Calculated properties

| formula | case | method | remark | formation energy (against HI(g), SiH4(g) and H2(g)) [eV] | change in adsorption energy from the clean surface (positive if weaker) [eV] |
|---|---|---|---|---|---|
| SiHI₂(ads) on Mo₃Si(110) with Si termination and a precoverage of 8.9 Si/nm² | slab cell with a surface area of 1.35 nm² | r2SCAN+rVV10//rev-vdW-DF2 | the same calculation in rev-vdW-DF2 missed its lab check on clean surfaces; an adsorbed state may be short-lived | -2.48 | 0.83 |